compound  system  functional  remark  result
Al(acac)(CH3)2(ads) on Mo(110)  acac: acetylacetonate  optB88-vdW//rev-vdW-DF2  the same calculation in rev-vdW-DF2 missed its lab check; some starts fell apart, so it may be short-lived  adsorbate binding energy (negative = attractive) -2.87 eV; E_f (vs. Al(s), CH4(g), H2O(g), H2(g)) 1.44 eV
SiMe3Cl adsorbed on Si(111), with one Cl on each top Si atom  coverage 0.87 per nm², intact  r²SCAN+rVV10  not checked against measurements  electronic adsorption energy ΔE_ads, exothermic negative -0.31 eV
HCOOH adsorbed on α-cristobalite SiO2(101) with 4.9 Si-CH3 per nm²  coverage 0.61 per nm², intact  rev-vdW-DF2//r²SCAN+rVV10  not checked against measurements  electronic adsorption energy ΔE_ads, exothermic negative -0.44 eV
adsorbed CH3CH2I on Ru(0001) with preadsorbed CH3 at 5.9 per nm²  1.02 nm² cell  optB88-vdW//rev-vdW-DF2  the same calculation in rev-vdW-DF2 missed its lab check on clean surfaces  adsorbate binding energy (negative = attractive) -1.02 eV; adsorption energy penalty vs. the clean surface (positive = weaker binding) 0.38 eV
SiH2Cl2 adsorbed on the hydroxylated α-Al2O3 (0001) surface (15.3 bridging OH nm⁻²)  coverage 0.73 per nm², intact  rev-vdW-DF2//r²SCAN+rVV10  not checked against measurements; a bond of the surface opens  electronic adsorption energy ΔE_ads, exothermic negative -0.52 eV
SiH2(NMe2)2 adsorbed on bare monoclinic HfO2(-111)  coverage 0.76 per nm², intact  RPBE-D3//r²SCAN+rVV10  not checked against measurements  electronic adsorption energy ΔE_ads, exothermic negative -1.74 eV